ZnRuSbO6 (P4_2nm, no. 102) was studied in r2SCAN (remark: without LO-TO splitting), where its top optical phonon equals 785 cm⁻¹.